First-principles data

RhPtZn (space group Cm, No. 8) | DFT-r2SCAN | occupation n_4d per Rh atom: 8.4 | Rh 4d-band center vs. EF (occupied states): -2.51 eV | occupation n_5d per Pt atom: 9.1 | Pt 5d-band center vs. EF (occupied states): -3.52 eV | occupation n_3d per Zn atom: 10 | Zn 3d-band center vs. EF (occupied states): -7.32 eV
HfCu3Si2 (space group C2/m, No. 12) | DFT-r2SCAN | bare Drude plasma energy: 4.09 eV | minimum principal-axis bare plasma energy ħω_p,min: 3.80 eV | lowest plasmon energy: 18.01 eV | solar energy absorption of an opaque layer: 45 % | visible light transmittance of a 10 nm film: 23 % | width of the energy range where the principal components of Re ε differ in sign: 0.00 eV
SrCa4Zn2 (space group P21/m) | DFT-r2SCAN | ΔHf: -0.10 eV per atom
Sr2GaTcO6 (space group Fm-3m) | DFT-r2SCAN | occupation n_4s per Ga atom: 0.4 | Ga 4s-band center vs. EF (occupied states): -8.07 eV | occupation n_4p per Ga atom: 0.7 | Ga 4p-band center vs. EF (occupied states): -5.68 eV | occupation n_4d per Tc atom: 4.6 | Tc 4d-band center vs. EF (occupied states): -4.61 eV
Mg4Ag3Ga (space group P4/mmm, No. 123) | DFT-r2SCAN | second-order elastic constant C11: 80.1 GPa | second-order elastic constant C12: 60.9 GPa | second-order elastic constant C13: 59.5 GPa | second-order elastic constant C33: 77.3 GPa | second-order elastic constant C44: 53.6 GPa | second-order elastic constant C66: 46.1 GPa
Nb5Sb4 (space group I4/m, No. 87) | DFT-r2SCAN | worst-axis resistivity scaling figure of merit ρ0 × λ: 31.2 ×10⁻¹⁶ Ω m²
Gd3AsS5Cl2 (space group Cc) | DFT-r2SCAN | Bader volume averaged over Gd sites: 16.5 Å³ | Bader volume averaged over As sites: 17.2 Å³ | Bader volume averaged over S sites: 25.7 Å³ | Bader volume averaged over Cl sites: 27.4 Å³
Ti2FeCoSb2 (space group R3m, No. 160) | DFT-r2SCAN | K0: 129 GPa